1. Am1 Cu3 Te3 (space group R-3, rhombohedral): r²SCAN ρλ along the worst axis 41.7 ×10⁻¹⁶ Ω m², transport spin polarization P$_t$ 50 %
2. UPu2S6 (space group Immm): r²SCAN ρλ along the worst axis 131 ×10⁻¹⁶ Ω m², transport spin polarization P$_t$ 100 %
3. Ir2 Ni1 W1 (space group Pmmm, orthorhombic): r²SCAN ρλ along the worst axis 13.6 ×10⁻¹⁶ Ω m², transport spin polarization P$_t$ 11 %
4. Ti3Fe5 (space group P4/mmm): r²SCAN ρλ along the worst axis 11.6 ×10⁻¹⁶ Ω m², transport spin polarization P$_t$ 3 %
5. B3 Nb1 Ti1 (space group Cmcm, orthorhombic): r²SCAN ρλ along the worst axis 25.0 ×10⁻¹⁶ Ω m²
6. Cu1 Ge2 La1 (space group Cmcm, orthorhombic): r²SCAN ρλ along the worst axis 36.0 ×10⁻¹⁶ Ω m²
7. Bi1 Ge2 Sc5 (space group I4/mcm, tetragonal): r²SCAN ρλ along the worst axis 35.6 ×10⁻¹⁶ Ω m², transport spin polarization P$_t$ 34 %
8. Al1 Cu1 Pd1 Zr1 (space group P6$_3$mc, hexagonal): r²SCAN ρλ along the worst axis 23.0 ×10⁻¹⁶ Ω m²